Computed values

According to r²SCAN, ThOs2 [Fd-3m] has an electric field gradient V_zz at Os of -26.7 ×10²¹ V/m², an EFG asymmetry parameter η at the Os site of 0.00, a size of the Os NMR quadrupolar coupling C_Q of 556 MHz and a frequency of the uppermost Os NQR line of 278 MHz.

At the r²SCAN level, Ni6IrZn2 [C2/m] shows an electric field gradient V_zz at Ir of 4.77 ×10²¹ V/m², an EFG asymmetry parameter η at the Ir site of 0.21, a size of the Ir NMR quadrupolar coupling C_Q of 94.2 MHz and a frequency of the uppermost Ir NQR line of 47.4 MHz.

At the r2SCAN+rVV10 level, AuMo6Te6 [C2] shows an electric field gradient V_zz at Au of 9.08 ×10²¹ V/m², an EFG asymmetry parameter η at the Au site of 0.94, a size of the Au NMR quadrupolar coupling C_Q of 120 MHz and a frequency of the uppermost Au NQR line of 68.3 MHz.

According to r²SCAN, Sc2PtCuGa4 [Amm2] has an electric field gradient V_zz at Pt of 13.8 ×10²¹ V/m² and an EFG asymmetry parameter η at the Pt site of 0.11.

At the r²SCAN level, Ca2Ir2Si2C [C2/m] shows an electric field gradient V_zz at Ir of -14.0 ×10²¹ V/m² and an EFG asymmetry parameter η at the Ir site of 0.40.

According to r2SCAN+rVV10, IrSe2F [P3m1] has an electric field gradient V_zz at Ir of 18.2 ×10²¹ V/m², an EFG asymmetry parameter η at the Ir site of 0.00, a size of the Ir NMR quadrupolar coupling C_Q of 358 MHz and a frequency of the uppermost Ir NQR line of 179 MHz.

According to r2SCAN+rVV10, Au2SeCl6 [C2/c] has an electric field gradient V_zz at Au of -29.9 ×10²¹ V/m², an EFG asymmetry parameter η at the Au site of 0.20, a size of the Au NMR quadrupolar coupling C_Q of 395 MHz and a frequency of the uppermost Au NQR line of 199 MHz.

According to r²SCAN, ScAu2Zn3 [P6/mmm] has an electric field gradient V_zz at Au of -5.00 ×10²¹ V/m² and an EFG asymmetry parameter η at the Au site of 0.00.

At the r²SCAN level, La2Pd3AuSi4 [P-4m2] shows an electric field gradient V_zz at Au of -8.30 ×10²¹ V/m² and an EFG asymmetry parameter η at the Au site of 0.00.

At the r²SCAN level, TiCo2Pt [P4/mmm] shows an electric field gradient V_zz at Pt of -13.4 ×10²¹ V/m² and an EFG asymmetry parameter η at the Pt site of 0.00.

According to r2SCAN+rVV10, HgNbI6 [C2/m] has an electric field gradient V_zz at Hg of 31.9 ×10²¹ V/m², an EFG asymmetry parameter η at the Hg site of 0.02, a size of the Hg NMR quadrupolar coupling C_Q of 298 MHz and a frequency of the uppermost Hg NQR line of 149 MHz.

At the r²SCAN level, Ca2MgPt3 [R-3m] shows an electric field gradient V_zz at Pt of 31.9 ×10²¹ V/m² and an EFG asymmetry parameter η at the Pt site of 0.93.